Simulation summary

Calculations on rhombohedral Ag12In5Sr2 [R-3m] with r2SCAN meta-GGA yield an interband ε_2 at 0.5 eV of 115, an interband ε_2 at 0.75 eV of 92, an interband ε_2 at 1 eV of 69, an interband ε_2 at 1.25 eV of 39, an interband ε_2 at 1.5 eV of 26 and an interband ε_2 at 2 eV of 11.
With r2SCAN meta-GGA, we obtain for Ba2Pd3Sn [R-3m] an interband ε_2 at 3 eV of 9.2 and an interband ε_2 at 5 eV of 6.7.
With r2SCAN meta-GGA, we obtain for monoclinic CPSc4Se2 [P2/m] an interband ε_2 at 0.5 eV of 3.6, an interband ε_2 at 0.75 eV of 2.3, an interband ε_2 at 1 eV of 0.82, an interband ε_2 at 1.25 eV of 0.78, an interband ε_2 at 1.5 eV of 1.2 and an interband ε_2 at 2 eV of 7.8.
Calculations on orthorhombic Au2Pd3Zn [Cmmm] with r2SCAN meta-GGA yield an interband ε_2 at 3 eV of 9.6 and an interband ε_2 at 5 eV of 4.9.
With r2SCAN meta-GGA, we obtain for tetragonal Al2PdSc3 [P4/mmm] an interband ε_2 at 3 eV of 11 and an interband ε_2 at 5 eV of 9.5.
With r2SCAN meta-GGA, we obtain for tetragonal Bi2Pd7 [P4_2/mnm] an interband ε_2 at 3 eV of 11 and an interband ε_2 at 5 eV of 7.7.
Calculations on hexagonal Ag3AsCa3Sb2 [P-62m] with r2SCAN meta-GGA yield an interband ε_2 at 0.5 eV of 2.1, an interband ε_2 at 0.75 eV of 2.1, an interband ε_2 at 1 eV of 2.2, an interband ε_2 at 1.25 eV of 4.3, an interband ε_2 at 1.5 eV of 9.6 and an interband ε_2 at 2 eV of 9.7.
With r2SCAN meta-GGA, we obtain for tetragonal Ca2InP3Pt7 [I-4m2] an interband ε_2 at 3 eV of 10 and an interband ε_2 at 5 eV of 7.4.
With r2SCAN meta-GGA, we obtain for tetragonal AsPd5Sn [P4/mmm] an interband ε_2 at 0.5 eV of 31, an interband ε_2 at 0.75 eV of 41, an interband ε_2 at 1 eV of 42, an interband ε_2 at 1.25 eV of 26, an interband ε_2 at 1.5 eV of 25 and an interband ε_2 at 2 eV of 24.
With r²SCAN+rVV10, we obtain for monoclinic ordered AgTe0.5Se0.5 [Cm] an interband ε_2 at 0.5 eV of 9.4, an interband ε_2 at 0.75 eV of 5.4, an interband ε_2 at 1 eV of 5.4, an interband ε_2 at 1.25 eV of 5.8, an interband ε_2 at 1.5 eV of 6.7 and an interband ε_2 at 2 eV of 7.2.
With r2SCAN meta-GGA, we obtain for Ca3Pd4Si4 [I-43m] an interband ε_2 at 0.5 eV of 49, an interband ε_2 at 0.75 eV of 30, an interband ε_2 at 1 eV of 18, an interband ε_2 at 1.25 eV of 15, an interband ε_2 at 1.5 eV of 17 and an interband ε_2 at 2 eV of 16.
With r2SCAN meta-GGA, we obtain for orthorhombic Pt5RuTi2 [Pbam] an interband ε_2 at 0.5 eV of 32, an interband ε_2 at 0.75 eV of 34, an interband ε_2 at 1 eV of 42, an interband ε_2 at 1.25 eV of 35, an interband ε_2 at 1.5 eV of 33 and an interband ε_2 at 2 eV of 39.
Calculations on tetragonal As2CaPd2 [P4/mmm] with r2SCAN meta-GGA yield an interband ε_2 at 0.5 eV of 73, an interband ε_2 at 0.75 eV of 26, an interband ε_2 at 1 eV of 16, an interband ε_2 at 1.25 eV of 14, an interband ε_2 at 1.5 eV of 12 and an interband ε_2 at 2 eV of 12.
Calculations on AuSnTe [P213] with r²SCAN+rVV10 yield an interband ε_2 at 0.5 eV of 69, an interband ε_2 at 0.75 eV of 61, an interband ε_2 at 1 eV of 22, an interband ε_2 at 1.25 eV of 21, an interband ε_2 at 1.5 eV of 27 and an interband ε_2 at 2 eV of 28.
Calculations on Ag6ZnGa8 [R-3] with r2SCAN meta-GGA yield an interband ε_2 at 3 eV of 11 and an interband ε_2 at 5 eV of 3.6.
Calculations on monoclinic CaGeZn11 [C2/m] with r2SCAN meta-GGA yield an interband ε_2 at 3 eV of 14 and an interband ε_2 at 5 eV of 3.3.
Calculations on TiMnRuIr [F-43m] with r2SCAN meta-GGA yield an interband ε_2 at 3 eV of 29 and an interband ε_2 at 5 eV of 11.
Calculations on MoAs4 [C2/c] with r2SCAN meta-GGA yield an interband ε_2 at 3 eV of 21 and an interband ε_2 at 5 eV of 14.
With r2SCAN meta-GGA, we obtain for orthorhombic Ag4AlZn [Cmmm] an interband ε_2 at 0.5 eV of 57, an interband ε_2 at 0.75 eV of 28, an interband ε_2 at 1 eV of 20, an interband ε_2 at 1.25 eV of 12, an interband ε_2 at 1.5 eV of 6.0 and an interband ε_2 at 2 eV of 4.4.
With r2SCAN meta-GGA, we obtain for cubic GaNiSc2 [Fm-3m] an interband ε_2 at 0.5 eV of 129, an interband ε_2 at 0.75 eV of 43, an interband ε_2 at 1 eV of 14, an interband ε_2 at 1.25 eV of 9.0, an interband ε_2 at 1.5 eV of 9.9 and an interband ε_2 at 2 eV of 11.
With r2SCAN meta-GGA, we obtain for tetragonal Co6SiV [P4/mmm] an interband ε_2 at 0.5 eV of 59, an interband ε_2 at 0.75 eV of 46, an interband ε_2 at 1 eV of 44, an interband ε_2 at 1.25 eV of 45, an interband ε_2 at 1.5 eV of 46 and an interband ε_2 at 2 eV of 33.
Calculations on monoclinic SbSe3Sn [P2_1/m] with r²SCAN+rVV10 yield an interband ε_2 at 3 eV of 26 and an interband ε_2 at 5 eV of 6.3.
With r2SCAN meta-GGA, we obtain for PrFe2Si2 [I4/mmm] an interband ε_2 at 0.5 eV of 41, an interband ε_2 at 0.75 eV of 30, an interband ε_2 at 1 eV of 25, an interband ε_2 at 1.25 eV of 22, an interband ε_2 at 1.5 eV of 19 and an interband ε_2 at 2 eV of 13.
With r2SCAN meta-GGA, we obtain for orthorhombic AgBaSi2 [Cmcm] an interband ε_2 at 3 eV of 13 and an interband ε_2 at 5 eV of 8.0.
Calculations on orthorhombic AlGa5La6 [Immm] with r2SCAN meta-GGA yield an interband ε_2 at 0.5 eV of 4.7, an interband ε_2 at 0.75 eV of 25, an interband ε_2 at 1 eV of 45, an interband ε_2 at 1.25 eV of 54, an interband ε_2 at 1.5 eV of 44 and an interband ε_2 at 2 eV of 23.
With r2SCAN meta-GGA, we obtain for rhombohedral Au4GaMgZn2 [R-3m] an interband ε_2 at 0.5 eV of 60, an interband ε_2 at 0.75 eV of 43, an interband ε_2 at 1 eV of 35, an interband ε_2 at 1.25 eV of 32, an interband ε_2 at 1.5 eV of 29 and an interband ε_2 at 2 eV of 21.
Calculations on tetragonal Au3BaGa [I4mm] with r2SCAN meta-GGA yield an interband ε_2 at 3 eV of 6.8 and an interband ε_2 at 5 eV of 5.4.
With r2SCAN meta-GGA, we obtain for cubic Cd4La6Pd13 [Im-3m] an interband ε_2 at 3 eV of 11 and an interband ε_2 at 5 eV of 6.6.
Calculations on orthorhombic Ag4Y2Zn3 [Fmmm] with r2SCAN meta-GGA yield an interband ε_2 at 0.5 eV of 71, an interband ε_2 at 0.75 eV of 51, an interband ε_2 at 1 eV of 37, an interband ε_2 at 1.25 eV of 29, an interband ε_2 at 1.5 eV of 20 and an interband ε_2 at 2 eV of 9.8.
With r2SCAN meta-GGA, we obtain for tetragonal AgCu2SbSe4 [I-42m] an interband ε_2 at 3 eV of 7.5 and an interband ε_2 at 5 eV of 5.9.
Calculations on hexagonal Al3BaCo2Ga6 [P6/mmm] with r2SCAN meta-GGA yield an interband ε_2 at 0.5 eV of 4.4, an interband ε_2 at 0.75 eV of 5.5, an interband ε_2 at 1 eV of 16, an interband ε_2 at 1.25 eV of 27, an interband ε_2 at 1.5 eV of 31 and an interband ε_2 at 2 eV of 35.
Calculations on orthorhombic InPd8Zn2 [Immm] with r2SCAN meta-GGA yield an interband ε_2 at 3 eV of 11 and an interband ε_2 at 5 eV of 4.8.